First-principles data

| Formula | Case | Method | Remark | Result |
|---|---|---|---|---|
| bare W(110) surface | reaction C7H18NSi* → CH2* + C6H16NSi* at a full inhibitor layer of (diethylamino)trimethylsilane (bound by SiMe3(NEt2) → SiC7H18N* + ½ H2; 2.0 per nm²), 1.48 nm² supercell | transition-state theory on r2SCAN+rVV10 | this method missed its lab check on layers' densities and losses; faster ways of decomposing weren't searched; the product can fall back, so it assumes a further step that takes 1 s; the products may lie far above their lowest places; with estimated vibrations | log10 of the net rate per site in s⁻¹, ignoring competing reactions (150 °C) 5.9; log10 of the net rate per site in s⁻¹, ignoring competing reactions (250 °C) 4.6; log10 of the net rate per site in s⁻¹, ignoring competing reactions (350 °C) 3.7; log10 of the net rate per site in s⁻¹, ignoring competing reactions (450 °C) 3.1 |
| bare Pt(111) | reaction Ru(EtCp)(NC4H4) → Ru(NC4H4)* + EtCp* (Ru(EtCp)(NC4H4) = (ethylcyclopentadienyl)(pyrrolyl)ruthenium), 1.07 nm² cell | optB88-vdW//r2SCAN+rVV10 | r2SCAN+rVV10 missed its lab check on barriers; crowded by its periodic images; its electronic state is in doubt | transition-state energy (relative to the separated reactants) -1.14 eV; largest barrier from a minimum on the path itself 0.84 eV |